A free-standing 1.82 nm thick (001) film of HfSi2 (space group Cmcm) (10-layer slab) was studied in DFT-r2SCAN, where its relaxed interlayer distance between layers 1 and 2 from the top equals 1.762 Å, its relaxed interlayer distance between layers 2 and 3 from the top equals 1.856 Å and its relaxed interlayer distance between layers 3 and 4 from the top equals 1.818 Å.

A free-standing 0.4 nm thick (11-20) film of Ni2Al3 (space group P-3m1) (2-layer slab) was studied in DFT-r2SCAN, where its relaxed interlayer distance between layers 1 and 2 from the top equals 1.916 Å.

Within DFT-r2SCAN, a free-standing 3.05 nm thick (10-10) film of TaN (space group P-6m2) (24 atomic layers, unlike faces with the top one Ta-terminated) is found to have a relaxed interlayer distance between layers 1 and 2 from the top of 0.873 Å, a relaxed interlayer distance between layers 2 and 3 from the top of 1.668 Å and a relaxed interlayer distance between layers 3 and 4 from the top of 0.858 Å.

A free-standing 1.39 nm thick (0001) film of Ti (space group P63/mmc) (6-layer slab) was studied in DFT-r2SCAN (remark: magnetic here, unlike the bulk, perhaps spuriously), where its relaxed interlayer distance between layers 1 and 2 from the top equals 2.198 Å, its relaxed interlayer distance between layers 2 and 3 from the top equals 2.413 Å and its relaxed interlayer distance between layers 3 and 4 from the top equals 2.268 Å.

A free-standing 1.13 nm thick (111) film of Pt (space group Fm-3m) (slab of 5 atomic layers, ordered F adlayer (7.5 atoms/nm²) on the top surface) was studied in DFT-PBEsol, where its relaxed interlayer distance between layers 1 and 2 from the top equals 2.253 Å, its relaxed interlayer distance between layers 2 and 3 from the top equals 2.240 Å and its relaxed interlayer distance between layers 3 and 4 from the top equals 2.244 Å.

A free-standing 0.87 nm thick (111) film of TiSi2 (space group Fddd) (a<b<c axis convention, 14 atomic layers, both sides ending in Si with the cut 0.28 Å above the next Si layer, ordered layer of adsorbed N (4.4 atoms/nm²) on the top surface) was studied in DFT-r2SCAN, where its relaxed interlayer distance between layers 1 and 2 from the top equals 0.589 Å, its relaxed interlayer distance between layers 2 and 3 from the top equals 1.066 Å and its relaxed interlayer distance between layers 3 and 4 from the top equals 0.111 Å.

A free-standing 1.13 nm thick (112) film of NbAs (space group I41md) (10-atomic-layer slab, asymmetric termination, ordered F adsorption on the Nb-terminated top side at a coverage of 3.2 × 10¹⁴ atoms/cm²) was studied in DFT-r2SCAN (remark: magnetic here, unlike the bulk, perhaps spuriously), where its relaxed interlayer distance between layers 1 and 2 from the top equals 0.110 Å, its relaxed interlayer distance between layers 2 and 3 from the top equals 1.997 Å and its relaxed interlayer distance between layers 3 and 4 from the top equals 0.426 Å.

Within DFT-r2SCAN, a free-standing 2.9 nm thick (100) film of TaC (space group Fm-3m) (13 atomic layers) is found to have a relaxed interlayer distance between layers 1 and 2 from the top of 2.207 Å, a relaxed interlayer distance between layers 2 and 3 from the top of 2.219 Å and a relaxed interlayer distance between layers 3 and 4 from the top of 2.241 Å.

Within DFT-r2SCAN, a free-standing 0.72 nm thick (100) film of Ta2Si (space group I4/mcm) (7 atomic planes, top and bottom surfaces terminated by silicon) is found to have a relaxed interlayer distance between layers 1 and 2 from the top of 1.037 Å, a relaxed interlayer distance between layers 2 and 3 from the top of 1.052 Å and a relaxed interlayer distance between layers 3 and 4 from the top of 0.975 Å.